* bare rutile GeO2(110), ordered monolayer of the alcohol C4H10O (R-OH → RO* + H*, R = butyl, H* on a surface anion), 4.2 molecules per nm², 3 per cell: rev-vdW-DF2 (remark: this kind of calculation missed its lab check; sensitive to the slab's thickness; such changes were mostly too negative; protons moved, so the layer isn't quite the equation's product) Φ_coated − Φ_uncoated (step in E_vac at zero band bending) -2.22 eV
* Cu substituting for Ni at the coincidence interface of NiAl(110) with Ru(0001), one solute atom per 0.93 nm², matched at 8:15 surface cells, rotated by 30°, Ru strained by -0.2% and -2.2%: r²SCAN (remark: not checked against measurements; an idealized interface, with no sites tried inside the Ru) lowest segregation energy, referenced to a substitutional site in bulk NiAl (negative values favour segregation) -0.36 eV
* w-AlN, interstitial Al, net spin moment: 1 μB for charge 0, 0 μB for charge -1, metastable defect configuration for charge 0: HSE transition level ε(0/-) measured from the VBM 4.89 eV, transition level ε(0/-) measured down from the CBM 0.71 eV
* the aqueous cleavage of the Ti-O bond of Ti(OH)3-OSi(OH)3 (a cluster model of a silicate of Ti) by OH⁻, 3 further explicit waters, etchant at 1 mol/L, hydrolysis: ωB97M-V/C-PCM//B3LYP-D4 (remark: this method missed its lab check; the change with temperature is unreliable; the vibrations don't confirm a saddle; the metal has fewer neighbors than in many solids, so may react far more easily than its film; the metal may hold too few waters; ωB97M-V's barriers on metals are below measured ones; forms with a further bridge, which can be much lower, were left out) log10 of the Eyring rate constant per bond (s⁻¹) at 80 °C and 1 M etchant 8.2
* reaction Ru(C2H5)Cp(CO)2* → Ru(C2H5)(CO)2* + (Cp)* on Ru(0001) precovered with 1.9 (Cp) per nm², surface cell area 1.59 nm²: harmonic transition-state theory on rev-vdW-DF2 (remark: this method missed its lab check on clean surfaces' barriers; DFT didn't follow the whole path; may be too fast, as any rise to the separated fragments isn't counted) log10 of the forward rate constant in s⁻¹ at 200 °C 4.3, log10 of the forward rate constant in s⁻¹ at 300 °C 5.8, log10 of the forward rate constant in s⁻¹ at 400 °C 6.9, log10 of the reactive uptake coefficient at 300 °C, excluding site blocking by the layer 0.0
* amorphous In-Ga-Zn oxide (In:Ga:Zn = 1:4:1), O atom (neighbours Ga at 1.84 Å (which has 4 O), Zn at 1.99 Å (4 O), In at 2.11 Å (6 O); 2.58 Å from the defect) at an O vacancy (charge 0; the missing O was bonded to 2 Ga and 1 Zn; nearest metals Ga at 1.5 Å, Ga at 1.6 Å, Zn at 2.2 Å, Zn at 3.6 Å and Zn at 3.6 Å), 1 eV broadening, energy scale calibrated to ZnO's measured peak: r2SCAN with a full core hole (remark: such values missed their lab check; a learned potential made the glass) rising-edge energy at 0.25 Mb in the O K-edge absorption spectrum 531.89 eV, O K-edge XAS centroid (528–548 eV) 538.55 eV, photon energy of the 1st of 4 absorption maxima at the oxygen K edge 533.6 eV, O K-edge XAS peak position (peak 2 of 4) 536.4 eV, position of the 3rd of 4 oxygen K-edge X-ray absorption peaks 539.9 eV, photon energy of the 4th of 4 absorption maxima at the oxygen K edge 544.0 eV
* Cl-adsorbed Co(0001) (θ = 14.3 Cl/nm², initially adsorbate-free surface), removal of one surface atom as CoCl3(g), 0.63 nm² surface cell: r2SCAN+rVV10 (remark: not checked against measurements; a rebuilt layer, which a real surface needn't reach; an upper bound) energy cost of removal at the easiest site found, with any ligands abstracted from the surface 1.29 eV
* hexagonal La2O3(0001) hydroxylated to 10.0 OH groups per nm², band of the bend of OH bonded to two La (mixed with the bend of OH bonded to three La; the 3rd highest in wavenumber of 3 such; one mode per cell) at the reacting site before the step O-H* + MoO2Cl2 → O-MoO2Cl* + HCl, cell area 1.2 nm²: GGA-PBEsol (remark: such values missed their lab check in r2SCAN+rVV10; one of several forms of this termination) harmonic vibrational wavenumber ν̃ 480 1/cm
* V_O+NH defect near the interface of monoclinic-phase HfO2(001) on amorphous SiO2, defect depth 0.7 Å from interface 1, host m-HfO2: HISS (remark: one site in one model; the passivant doesn't stay bonded at the defect; includes a wider rearrangement of the stack; the same calculation in HSE06 missed its lab check) ε(+6/+5) − E_VBM (monoclinic HfO2) 0.29 eV
* MgZnO2 (Pmc21), Ge on Mg's site, an ordered alloy, in the growth that favours it most, with chemical potentials relative to the elements of 0 eV for Ge and -2.91 eV for Mg: r2SCAN with HSE06 band edges (remark: the host itself is unstable; the chemical potentials are unsure; not checked against measurements) defect formation energy at the valence band maximum (q = +2) -5.08 eV, defect formation energy at mid-gap -1.21 eV
* amorphous oxide with a metal composition of In:Ga:Zn = 1:2:1, O atom (neighbours Zn at 1.91 Å (which has 4 O), Ga at 1.94 Å (4 O), Zn at 2.14 Å (5 O), In at 2.15 Å (6 O); 3.27 Å from the defect) at an O vacancy with two H 2.4 and 2.7 Å away (charge +1; as H2; the missing O was bonded to 1 In, 1 Ga and 1 Zn; the metals nearest to the vacant site are Ga at 2.0 Å, Zn at 2.0 Å, In at 2.9 Å, Ga at 3.1 Å and Ga at 3.2 Å): HSE06 on r2SCAN geometries (remark: not checked against measurements; a learned potential made the glass; this form is never the stable one in HSE06) isotropic ¹⁷O hyperfine constant a_iso -27.0 MHz, oxygen-17 principal hyperfine parameter A of smallest magnitude -19.2 MHz, intermediate-magnitude principal value of the ¹⁷O hyperfine tensor -19.3 MHz, ¹⁷O hyperfine coupling Azz (largest-magnitude principal value) -42.5 MHz
* Ag_3 cluster on α-cristobalite SiO2(101) (2.4 OSiMe3/nm², 2.4 OH/nm²), best structure from the search, no reaction with the substrate: r2SCAN+rVV10 (remark: this method missed its lab check; an atom lies within the surface; may include a change of the surface itself) binding energy per atom relative to isolated adatoms (positive = bound) 0.96 eV, single-atom removal energy, referenced to an isolated adatom on the surface 0.95 eV
* a-InGaO (In:Ga = 2:1), Ga atom (bonded to 5 O; 3.78 Å from the defect) at an O vacancy (charge +2; the missing O was bonded to 2 In and 1 Ga; nearest metals Ga at 2.6 Å, In at 2.6 Å, In at 2.8 Å, In at 3.2 Å and In at 3.4 Å): HSE06 on r2SCAN geometries (remark: such values missed their lab check; a learned potential made the glass; includes a lasting rearrangement of the glass) ⁷¹Ga quadrupolar coupling constant C_Q 21.6 MHz
* β-PbF2(111) surface, reaction Pb* + 2 F* + 2 HCl(g) → Pb vacancy + PbCl2(g) + 2 HF(g) at a top Pb atom (originally bonded to 7 F), 1.35 nm² surface cell: rev-vdW-DF2//r2SCAN+rVV10 (remark: r2SCAN+rVV10 missed its lab check on which materials etch; may include a rearrangement of the surface; the vacancy's form may be peculiar to r2SCAN+rVV10) energy of the overall reaction per atom removed 2.54 eV
* a Ge dangling bond (backed by two O and one Ge) near the interface of GeO2 on Ge(001) (model 2), 1.1 Å into the amorphous GeO2 from interface 1, total charge 0, reaction: Ge-H + H′2 → Ge-H′ + HH′: r2SCAN + transition-state theory with a kT/h prefactor (remark: one path at one site in one model; not checked against measurements) order of magnitude, log10(k/s⁻¹), of the forward rate with zero-point vibrational energy correction at 125 °C -21.2, order of magnitude, log10(k/s⁻¹), of the forward rate with zero-point vibrational energy correction at 400 °C -7.0, log10 of the reverse-reaction rate per second with zero-point vibrational energy correction, 125 °C -14.6, log10 of the reverse-reaction rate per second with zero-point vibrational energy correction, 400 °C -3.1
* Si (Fd-3m) with Be on 3.12% of the Si sites (1.5×10²¹ cm⁻³), periodic array of neutral dopants, at the undoped r2SCAN lattice, no spin-orbit coupling: TASK on r2SCAN geometries (remark: the same calculation in HSE06 missed its lab check) hole optical effective mass 0.408 m₀, unscreened plasma frequency 3.24 eV
* SrO-terminated tetragonal SrTiO3(001), initially bare, with 7.4 O per nm² each replaced by 2 F, 1.21 nm² surface cell: r2SCAN+rVV10 (remark: a rebuilt layer, which a real surface needn't reach) mean net atomic charge (Bader) before modification, surface Sr that gains 6 added F neighbours 1.61 e, average Bader charge on surface Sr atoms with 6 added F, after surface modification 1.72 e, starting mean length of the surviving Sr–O back bonds at surface Sr to which 6 added F will be bonded 2.636 Å, mean Sr–O back-bond length after modification, intact back bonds of surface Sr bonded to 6 added F 2.962 Å
* amorphous oxide with a metal composition of In:Ga:Zn = 2:1:3, Zn atom (bonded to 4 O; 3.56 Å from the defect) at an O vacancy holding one H (charge -1; as H on metal; the missing O was bonded to 2 In and 1 Ga; nearest metals In at 1.9 Å, Ga at 1.9 Å, In at 2.4 Å, Zn at 2.6 Å and Zn at 3.3 Å): HSE06 on r2SCAN geometries (remark: such values missed their lab check; a learned potential made the glass; it may ionize in a larger cell; metals trap two of the electrons, and in HSE06 such forms are almost never as stable as charge +1; the sign means little, as η is near 1) ⁶⁷Zn C_Q 13.1 MHz
* B at the Σ17 (530)[001] symmetrical tilt grain boundary in body-centred cubic W, 1 solute atom per 0.88 nm²: GGA-PBEsol (remark: only its sign in r2SCAN was checked against measurements) Rice-Wang embrittlement energy per solute atom, signed negative for embrittlers and positive for cohesion enhancers, solute at its lowest-energy site on either fracture surface 0.03 eV
* a-InZnO (In:Zn = 2:1), Zn atom (bonded to 4 O; 3.93 Å from the defect) at an O vacancy holding two H (charge +2; as one H on metal and a hydroxyl; the missing O was bonded to 1 In and 2 Zn; nearest metals Zn at 1.7 Å, In at 2.1 Å, Zn at 2.5 Å, In at 3.4 Å and In at 3.5 Å): HSE06 on r2SCAN geometries (remark: such values missed their lab check; a learned potential made the glass; the sign means little, as η is near 1) ⁶⁷Zn C_Q -12.7 MHz
* clean (110)-oriented molybdenum surface, one impact of a neutral 50 eV Ar atom, approach at 75° from perpendicular, extrapolated incoming path passing two first-layer Mo atoms at 1.83 and 1.43 Å, target temperature 0 K, depth increasing inward from the highest host atom: r2SCAN molecular dynamics (remark: one trajectory, not a mean) slab KE at t = 0.8 fs 0.00 eV, slab KE at t = 5 fs 0.00 eV, slab KE at t = 9.2 fs 0.00 eV, slab KE at t = 13.4 fs 0.00 eV, slab KE at t = 17.6 fs 0.00 eV, slab KE at t = 21.8 fs 0.00 eV
* transition state in the aqueous cleavage of the Zr-N bond of Zr(OH)3-NHZr(OH)3 (a cluster model of the oxidised surface of a nitride of Zr) by OH⁻, 3 further explicit waters, etchant at 1 mol/L, hydrolysis; at this point: Zr-N breaks: ωB97M-V/SMD//B3LYP-D4 WBI of the Zr–N bond to the leaving group 0.05, net atomic charge of the zirconium centre from intrinsic atomic orbitals 1.74 e, leaving-nitrogen IAO charge -1.00 e
* C2SiTi3 (P63/mmc, #194), Ta diffusing by the vacancy mechanism, starting from Ta_Si + V_Si, lowest-energy pair with Ta moved to the Ti site: optB86b-vdW on r2SCAN geometries (remark: the same calculation in r2SCAN missed its lab check; diffusion in real samples may be far faster) Ea for diffusion, equilibrium cv, vs. bulk Si 3.33 eV
* the reaction Si2H6* → 2 SiH3* on Si-terminated NiSi2(111) precovered with 15.6 Ni per nm², 1.15 nm² cell: r2SCAN+rVV10//rev-vdW-DF2 (remark: the same calculation in rev-vdW-DF2 missed its lab check on clean surfaces' barriers; the surface itself rearranges; it binds differently on the clean surface) change in apparent activation energy relative to the clean surface, both measured from the gas phase -3.50 eV
* Al3Ru2 (I4/mmm, #139), Bi atom occupying an Al lattice site, most favorable crystallographically distinct site, rich conditions limited only by the pure elements or spontaneous vacancies, no other intermetallics or compounds included: PBEsol on r2SCAN geometries (remark: not checked against measurements) heat of solution of bulk bismuth at the Ru-rich limit 1.57 eV, heat of solution of bulk bismuth at the Al-rich limit 2.68 eV
* amorphous oxide with a metal composition of In:Ga:Zn = 1:3:6, Zn atom (bonded to 4 O at 1.96 to 2.02 Å), quenched structure 6, no defects: LAK on r2SCAN geometries (remark: such values missed their lab check; a learned potential made the glass) ⁶⁷Zn C_Q 23.4 MHz
* AlClI on Al-terminated NiAl(100): rev-vdW-DF2 (remark: some starts fell apart, so it may be short-lived) net Bader charge of the adsorbate -0.79 e, work function change upon adsorption at one adsorbate per 1.0 nm² 0.68 eV, largest harmonic frequency of the adsorbed species 506 1/cm
* m-HfO2, defect pair of a Sc atom occupying a Hf lattice site and a Zr atom occupying a Hf lattice site, charge +1, spin 1, about C1 symmetry, nucleus: Zr with 7 O at 2.04 to 2.28 Å, part of the defect, 4.53 Å from the atom with the most spin: DD-PBE0 on HSE06 geometries (remark: the isotropic part is numerically unsure by about 3 MHz; the isotropic part lacks core polarization) ⁹¹Zr isotropic hyperfine coupling constant 0.76 MHz
* the reaction Rh(EtCp)(chd)* → Rh(cyclo[CH2CHCHCHCHCH])(EtCp)* + H* on Rh(211) precovered with 7.9 O per nm², 1.78 nm² cell, chd: 1,3-cyclohexadiene: harmonic transition-state theory on RPBE//rev-vdW-DF2 (remark: the layer rearranges into a higher form than its reference, and a lower one may exist; may be too fast, as any rise to the separated fragments isn't counted) log10 of the reactive uptake coefficient at 300 °C, excluding site blocking by the layer -32.5
* reaction WOF4* → WOF3* + F* on Si-terminated tetragonal WSi2(112) precovered with 4.8 CH3 per nm², surface cell area 1.24 nm²: RPBE//rev-vdW-DF2 (remark: the layer rearranges into a higher form than its reference, and a lower one may exist; it binds differently on the clean surface; the clean surface's value is doubtful) change in apparent activation energy relative to the clean surface, both measured from the gas phase 1.70 eV
* NH2/NH-terminated β-Si3N4(0001) with 6.0 NH2 nm⁻² and 6.0 NH nm⁻², surface N atom (bonded to H and Si, and to W of the adsorbate; accepting an H bond from N, donating an H bond to N; level with the adsorbate-free surface's top heavy atom) beside the adsorbed product of the step N-W(NtBu)2(NMe2)* + NH3 → N-W(NtBu)2(NH2)* + HNMe2 (earlier: W(NtBu)2(NMe2)2 binds at N-H and loses NMe2 as HNMe2), surface coverage 0.67 nm⁻²: r2SCAN ΔSCF on r2SCAN+rVV10 geometries (remark: its lab check passed, but had no case like this; the product may have lower forms) N 1s binding energy (referenced to the vacuum level of the adsorbate-free surface, calibrated to one measured line) 401.01 eV, EB(N 1s) − EB(substrate N 1s) 0.59 eV, N 1s core-level shift excluding final-state screening, relative to the same line of the substrate 0.70 eV, final-state relaxation term in BE(N 1s) − BE(substrate N 1s) -0.11 eV
* Si40C44H60 model of a-SiC:H at 42 at% H, reaction Si-H + HBr → Si-Br + H2 of one molecule with one Si-H bond, at one 1.49 Å bond picked for a low transition state, with the attacked Si bonded to 1 H and 3 C, and the leaving H to 1 Si, at the transition state: r2SCAN+rVV10 (remark: the glass is a bond-switching model) Bader atomic charge Q of the attacked silicon centre 2.67 e, Bader charge of the leaving hydrogen -0.15 e, Bader effective charge of the Br atom originating from the molecule -0.66 e, atoms-in-molecules (AIM) net charge of the transferred hydrogen 0.08 e